Relaxed structures from a DFT study of these cases:
- interstitial N in Ta2C (P-3m1)
- a neutral C vacancy in Ta2C (P-3m1)
- N trapped at a vacancy of C in Ta2C (P-3m1)
- a neutral Ta vacancy in Ta2C (P-3m1)
- N trapped at a vacancy of Ta in Ta2C (P-3m1)
- N migration by the interstitial mechanism in Ta2C (P-3m1)

They can include metastable forms, forms that only their symmetry keeps from distorting, and reference structures, such as a clean host or a free molecule. Many lattices were held, and may come from another functional. Learned potentials proposed many of the starting structures, and made any amorphous part.

A supercell (36 C, 1 N and 72 Ta atoms), relaxed in r2SCAN:
109
Lattice="9.3399 5.3924 -4.946 0 -10.7847 -4.946 -9.3399 5.3924 -4.946" pbc="T T T"
Ta -1.553 -0.897 -13.594
Ta 1.583 -0.883 -13.609
Ta 0.008 1.793 -13.574
Ta 0.008 -1.792 -11.159
Ta -3.109 -1.796 -11.147
Ta 3.113 -1.767 -11.124
Ta -1.553 0.898 -11.138
Ta 1.582 0.884 -11.124
Ta 0.003 3.593 -11.138
C 3.113 -5.389 -9.888
C -4.667 -2.694 -9.903
C -1.557 -2.696 -9.893
C 1.554 -2.698 -9.883
C 4.672 -2.698 -9.883
C -3.112 -0.002 -9.893
C -0.004 -0.001 -9.883
C 6.23 -0.001 -9.883
C -4.668 2.692 -9.893
C -1.554 2.695 -9.888
C 1.556 2.7 -9.883
C 4.671 2.7 -9.883
C -3.109 5.392 -9.893
C 0.002 5.393 -9.893
C 3.113 0 -9.761
Ta -4.696 -6.276 -8.663
Ta -6.227 -3.625 -8.663
Ta -1.56 -6.289 -8.648
Ta 1.556 -6.287 -8.641
Ta 4.67 -6.287 -8.64
Ta -3.122 -3.6 -8.628
Ta -0.005 -3.596 -8.639
Ta 3.113 -3.59 -8.636
Ta 6.231 -3.596 -8.639
Ta -7.783 -0.903 -8.648
Ta -4.67 -0.903 -8.648
Ta -1.56 -0.902 -8.639
Ta 1.544 -0.906 -8.612
Ta 4.682 -0.906 -8.612
Ta 7.787 -0.902 -8.639
Ta -6.227 1.792 -8.644
Ta -3.11 1.795 -8.64
Ta 0.004 1.795 -8.636
Ta 3.113 1.812 -8.612
Ta 6.222 1.795 -8.636
Ta -4.669 4.493 -8.646
Ta -1.553 4.492 -8.64
Ta 1.558 4.498 -8.639
Ta 4.669 4.498 -8.639
Ta -3.109 7.193 -8.644
Ta 0.003 7.192 -8.648
Ta 3.113 7.199 -8.628
N -6.227 -5.392 -7.42
Ta -3.122 -7.185 -6.213
Ta -0.005 -7.188 -6.201
Ta 3.113 -7.195 -6.205
Ta -4.696 -4.508 -6.178
Ta -1.56 -4.495 -6.192
Ta 1.556 -4.497 -6.2
Ta 4.67 -4.498 -6.2
Ta -6.227 -1.806 -6.213
Ta -3.116 -1.8 -6.192
Ta -0.005 -1.8 -6.196
Ta 3.113 -1.799 -6.195
Ta 6.231 -1.8 -6.196
Ta -7.782 0.894 -6.201
Ta -4.671 0.894 -6.201
Ta -1.56 0.9 -6.2
Ta 1.555 0.9 -6.195
Ta 4.671 0.9 -6.195
Ta 7.787 0.9 -6.2
Ta -6.227 3.58 -6.229
Ta -3.118 3.597 -6.205
Ta -0.003 3.597 -6.2
Ta 3.113 3.6 -6.196
Ta 6.23 3.597 -6.2
Ta -4.657 6.298 -6.229
Ta -1.553 6.295 -6.201
Ta 1.557 6.295 -6.192
Ta 4.669 6.295 -6.192
C -6.227 5.392 -5.08
C 1.554 -8.086 -4.958
C 3.113 -5.395 -4.952
C -7.784 2.693 -4.957
C -4.669 2.693 -4.958
C -1.559 2.698 -4.952
C 7.786 2.698 -4.952
C -3.11 5.393 -4.957
C -1.557 -8.088 -4.947
C -0.001 -5.394 -4.947
C -1.559 -2.697 -4.942
C 1.554 -2.7 -4.947
C -6.227 0 -4.947
C -3.115 0 -4.947
C -0.005 0 -4.947
C 3.113 0 -4.947
C 1.554 2.7 -4.947
C 4.672 2.7 -4.947
C -0.001 5.394 -4.947
C 6.227 5.394 -4.947
Ta -0.003 -3.597 -3.694
Ta -1.56 -0.9 -3.694
Ta 1.555 -0.9 -3.7
Ta -3.117 1.8 -3.702
Ta -0.005 1.8 -3.698
Ta 3.113 1.799 -3.7
Ta 0.004 -1.795 -1.259
Ta -1.56 0.902 -1.256
Ta 1.544 0.906 -1.283
C -0.003 0.001 -0.011

A supercell (35 C, 1 N and 72 Ta atoms), relaxed in r2SCAN:
108
Lattice="9.3399 5.3924 -4.946 0 -10.7847 -4.946 -9.3399 5.3924 -4.946" pbc="T T T"
Ta -1.56 -0.9 -13.586
Ta 1.557 -0.901 -13.586
Ta -0.001 1.799 -13.586
Ta -3.113 -1.797 -11.149
Ta -0.001 -1.797 -11.149
Ta 3.111 -1.797 -11.149
Ta -1.558 0.898 -11.149
Ta 1.555 0.898 -11.149
Ta -0.001 3.593 -11.149
C -4.67 -2.696 -9.894
C -1.557 -2.696 -9.894
C 1.555 -2.696 -9.895
C 4.668 -2.696 -9.894
C -3.114 0 -9.894
C -0.001 -0.001 -9.896
C 3.112 0 -9.894
C -1.558 2.695 -9.894
C 1.555 2.695 -9.894
C -0.001 5.391 -9.894
Ta -4.673 -6.291 -8.641
Ta -1.558 -6.291 -8.64
Ta 1.556 -6.291 -8.64
Ta 4.67 -6.291 -8.641
Ta -6.226 -3.595 -8.642
Ta -3.114 -3.595 -8.641
Ta -0.001 -3.595 -8.64
Ta 3.111 -3.595 -8.641
Ta 6.224 -3.595 -8.642
Ta -7.785 -0.901 -8.641
Ta -4.67 -0.899 -8.641
Ta -1.557 -0.899 -8.641
Ta 1.555 -0.899 -8.641
Ta 4.668 -0.899 -8.641
Ta 7.782 -0.901 -8.641
Ta -6.228 1.797 -8.641
Ta -3.114 1.797 -8.64
Ta -0.001 1.796 -8.641
Ta 3.112 1.796 -8.64
Ta 6.225 1.797 -8.64
Ta -4.671 4.493 -8.641
Ta -1.558 4.492 -8.641
Ta 1.556 4.492 -8.641
Ta 4.669 4.493 -8.641
Ta -3.113 7.19 -8.641
Ta -0.001 7.187 -8.642
Ta 3.111 7.19 -8.641
Ta -3.113 -7.191 -6.199
Ta -0.001 -7.189 -6.198
Ta 3.111 -7.191 -6.199
Ta -4.671 -4.494 -6.2
Ta -1.558 -4.493 -6.199
Ta 1.556 -4.494 -6.2
Ta 4.669 -4.494 -6.2
Ta -6.228 -1.798 -6.2
Ta -3.114 -1.798 -6.2
Ta -0.001 -1.797 -6.2
Ta 3.112 -1.798 -6.201
Ta 6.225 -1.798 -6.2
Ta -7.785 0.899 -6.2
Ta -4.67 0.898 -6.2
Ta -1.557 0.898 -6.199
Ta 1.555 0.898 -6.2
Ta 4.668 0.898 -6.2
Ta 7.782 0.9 -6.2
Ta -6.226 3.593 -6.199
Ta -3.114 3.594 -6.199
Ta -0.001 3.594 -6.2
Ta 3.111 3.594 -6.2
Ta 6.224 3.593 -6.199
Ta -4.673 6.29 -6.199
Ta -1.558 6.29 -6.2
Ta 1.555 6.29 -6.2
Ta 4.67 6.29 -6.2
C -1.556 -8.091 -4.947
C 1.555 -8.091 -4.947
C -3.115 -5.392 -4.947
C -0.001 -5.392 -4.946
C 3.113 -5.392 -4.947
C -4.671 -2.697 -4.947
C -1.558 -2.696 -4.946
C 1.555 -2.696 -4.946
C 4.669 -2.697 -4.947
C -6.227 -0.001 -4.947
C -3.114 -0.001 -4.946
C -0.001 -0.001 -4.945
C 3.111 -0.001 -4.946
C 6.225 -0.001 -4.947
C -7.786 2.697 -4.948
C -4.671 2.695 -4.947
C -1.557 2.695 -4.946
C 1.555 2.695 -4.946
C 4.668 2.695 -4.946
C 7.783 2.698 -4.947
C -6.231 5.392 -4.948
C -3.114 5.392 -4.947
C -0.001 5.392 -4.947
C 3.111 5.392 -4.947
C 6.228 5.392 -4.947
Ta -0.001 -3.594 -3.692
Ta -1.557 -0.899 -3.691
Ta 1.555 -0.899 -3.692
Ta -3.113 1.796 -3.692
Ta -0.001 1.796 -3.691
Ta 3.111 1.796 -3.692
Ta -0.001 -1.8 -1.254
Ta -1.56 0.899 -1.254
Ta 1.557 0.899 -1.254
N -0.001 0 -0.001

A supercell (36 C, 1 N and 71 Ta atoms), relaxed in r2SCAN:
108
Lattice="9.3399 5.3924 -4.946 0 -10.7847 -4.946 -9.3399 5.3924 -4.946" pbc="T T T"
C -0.039 -0.031 -14.808
Ta 1.544 -0.853 -13.607
Ta 0.045 1.772 -13.621
Ta -1.592 -0.916 -13.543
Ta -1.554 0.896 -11.153
Ta 0.004 3.593 -11.153
Ta -3.133 -1.808 -11.132
Ta -0.004 -1.803 -11.146
Ta 3.118 -1.803 -11.143
Ta 1.56 0.896 -11.131
C -3.113 -5.388 -9.878
C -4.689 -2.701 -9.889
C -1.566 -2.698 -9.888
C 1.556 -2.703 -9.89
C 4.682 -2.703 -9.894
C -7.776 -2.647 -9.862
C -3.117 -0.003 -9.892
C -0.004 -0.003 -9.893
C 3.117 -0.003 -9.892
C -1.558 2.696 -9.899
C 1.557 2.701 -9.893
C 0 5.397 -9.892
C 3.11 5.401 -9.888
C -6.179 -5.42 -9.724
Ta -6.273 -3.607 -8.661
Ta -4.687 4.503 -8.691
Ta -4.637 -6.31 -8.581
Ta -1.554 -6.278 -8.633
Ta 1.561 -6.318 -8.636
Ta 4.66 -6.291 -8.645
Ta -3.138 -3.595 -8.636
Ta -0.005 -3.598 -8.638
Ta 3.118 -3.602 -8.646
Ta 6.248 -3.602 -8.644
Ta -7.786 -0.86 -8.597
Ta -4.679 -0.906 -8.634
Ta -1.561 -0.902 -8.642
Ta 1.557 -0.903 -8.644
Ta 4.676 -0.903 -8.646
Ta 7.8 -0.914 -8.644
Ta -6.225 1.822 -8.627
Ta -3.117 1.797 -8.649
Ta -0.003 1.799 -8.643
Ta 3.117 1.799 -8.644
Ta 6.235 1.796 -8.646
Ta -1.558 4.496 -8.649
Ta 1.557 4.499 -8.643
Ta 4.67 4.499 -8.638
Ta -3.134 7.176 -8.627
Ta 0.001 7.201 -8.634
Ta 3.101 7.211 -8.636
Ta -3.089 -7.204 -6.191
Ta 0.048 -7.235 -6.185
Ta 3.076 -7.202 -6.176
Ta -4.663 -4.495 -6.196
Ta -1.547 -4.499 -6.204
Ta 1.554 -4.493 -6.203
Ta 4.67 -4.5 -6.204
Ta -6.224 -1.792 -6.2
Ta -3.107 -1.796 -6.197
Ta 0.005 -1.787 -6.196
Ta 3.111 -1.814 -6.233
Ta 6.227 -1.798 -6.208
Ta -7.784 0.92 -6.186
Ta -4.678 0.908 -6.192
Ta -1.569 0.904 -6.205
Ta 1.543 0.906 -6.229
Ta 4.683 0.908 -6.233
Ta 7.788 0.901 -6.204
Ta -3.138 3.609 -6.203
Ta -0.01 3.602 -6.205
Ta 3.107 3.585 -6.196
Ta 6.224 3.596 -6.203
Ta -6.237 3.688 -6.173
Ta -4.756 6.254 -6.173
Ta -1.569 6.294 -6.192
Ta 1.558 6.285 -6.197
Ta 4.68 6.285 -6.204
C 3.115 -0.002 -5.075
C -1.552 -2.695 -4.951
C 1.558 -2.689 -4.957
C 4.671 -2.706 -4.967
C -0.002 0.008 -4.96
C 6.234 0.003 -4.967
C 1.549 2.693 -4.96
C 4.664 2.691 -4.957
C 3.114 5.387 -4.951
C -1.534 -8.102 -4.949
C -3.102 -5.4 -4.948
C 0.004 -5.396 -4.948
C 3.113 -5.392 -4.944
C -4.665 -2.693 -4.944
C -3.115 0.003 -4.945
C -7.788 2.715 -4.943
C -4.674 2.694 -4.932
C -1.564 2.7 -4.947
C 7.782 2.696 -4.944
C -0.003 5.392 -4.945
C 6.232 5.39 -4.948
Ta -0.005 -3.587 -3.699
Ta -1.532 -0.889 -3.689
Ta 1.602 -0.873 -3.696
Ta 3.113 1.745 -3.696
Ta -3.124 1.788 -3.687
Ta -0.038 1.819 -3.706
N 3.04 0.043 -2.452
Ta -0.008 -1.76 -1.23
Ta -1.494 0.88 -1.239

A supercell (36 C, 1 N and 71 Ta atoms), relaxed in r2SCAN:
108
Lattice="9.3399 5.3924 -4.946 0 -10.7847 -4.946 -9.3399 5.3924 -4.946" pbc="T T T"
N -0.071 -0.04 -14.633
Ta 1.565 -0.851 -13.597
Ta 0.044 1.782 -13.598
Ta -1.596 -0.921 -13.523
Ta -3.137 -1.81 -11.134
Ta -0.005 -1.801 -11.142
Ta 3.117 -1.801 -11.147
Ta -1.562 0.897 -11.142
Ta 1.552 0.897 -11.133
Ta -0.002 3.6 -11.147
C -6.202 -5.418 -9.863
C 6.223 -5.392 -9.873
C -7.793 -2.662 -9.863
C -4.692 -2.709 -9.89
C -1.568 -2.702 -9.892
C 1.557 -2.701 -9.889
C 4.68 -2.698 -9.89
C -3.124 -0.006 -9.892
C -0.004 -0.002 -9.892
C 3.117 -0.002 -9.893
C -1.561 2.7 -9.889
C 1.556 2.702 -9.892
C 0.003 5.403 -9.89
C -1.558 8.086 -9.873
Ta -6.269 -3.619 -8.673
Ta -4.639 -6.305 -8.597
Ta -1.551 -6.291 -8.643
Ta 1.552 -6.315 -8.636
Ta 4.666 -6.279 -8.63
Ta -3.135 -3.602 -8.641
Ta -0.005 -3.602 -8.644
Ta 3.118 -3.598 -8.639
Ta 6.248 -3.595 -8.636
Ta -7.78 -0.864 -8.598
Ta -4.687 -0.913 -8.641
Ta -1.563 -0.902 -8.645
Ta 1.556 -0.902 -8.644
Ta 4.676 -0.902 -8.643
Ta 7.794 -0.911 -8.633
Ta -6.224 1.803 -8.643
Ta -3.123 1.797 -8.644
Ta -0.004 1.8 -8.644
Ta 3.116 1.8 -8.643
Ta 6.231 1.796 -8.646
Ta -4.694 4.503 -8.637
Ta -1.557 4.5 -8.638
Ta 1.557 4.501 -8.643
Ta 4.67 4.498 -8.646
Ta -3.105 7.181 -8.63
Ta 0.011 7.209 -8.636
Ta 3.108 7.206 -8.633
Ta -3.091 -7.204 -6.188
Ta 0.044 -7.207 -6.171
Ta 3.07 -7.235 -6.183
Ta -4.672 -4.497 -6.205
Ta -1.557 -4.503 -6.203
Ta 1.56 -4.499 -6.206
Ta 4.66 -4.499 -6.201
Ta -6.231 -1.797 -6.205
Ta -3.115 -1.798 -6.205
Ta 0.001 -1.813 -6.23
Ta 3.107 -1.789 -6.197
Ta 6.22 -1.796 -6.194
Ta -7.785 0.926 -6.188
Ta -4.678 0.904 -6.203
Ta -1.57 0.908 -6.23
Ta 1.568 0.906 -6.226
Ta 4.679 0.903 -6.202
Ta 7.79 0.91 -6.19
Ta -6.22 3.642 -6.171
Ta -3.116 3.601 -6.206
Ta 0.003 3.586 -6.197
Ta 3.121 3.601 -6.202
Ta 6.248 3.608 -6.2
Ta -4.731 6.277 -6.183
Ta -1.567 6.286 -6.201
Ta 1.554 6.285 -6.195
Ta 4.683 6.292 -6.19
C -0.007 -0.003 -5.069
C -1.557 -2.705 -4.964
C 1.553 -2.702 -4.964
C -3.122 0.005 -4.964
C 3.118 0.01 -4.962
C -1.564 2.696 -4.964
C 1.567 2.695 -4.962
C -1.533 -8.097 -4.94
C -3.108 -5.397 -4.946
C 0.001 -5.396 -4.945
C 3.109 -5.398 -4.947
C -4.67 -2.695 -4.95
C 4.665 -2.696 -4.949
C -6.228 0.007 -4.946
C 6.227 0.001 -4.945
C -7.779 2.721 -4.941
C -4.673 2.7 -4.945
C 4.674 2.699 -4.942
C -3.121 5.392 -4.947
C -0.003 5.389 -4.949
C 3.114 5.393 -4.945
Ta -0.003 -3.58 -3.688
Ta -1.545 -0.891 -3.744
Ta 1.524 -0.881 -3.713
Ta -3.102 1.788 -3.688
Ta -0.002 1.761 -3.713
Ta 3.144 1.816 -3.697
C 0.164 0.095 -2.402
Ta 0.006 -1.706 -1.221
Ta -1.475 0.859 -1.221
